Zn replacing Sn (next to 6 In and 6 Sn) in Sn5In7 (Pmm2) (1 of 15 replaced) was studied in PBEsol, where its average bond length at the dopant site (12 nearest neighbors) equals 3.243 Å and its ΔV_atom/V_atom equals -0.982 %.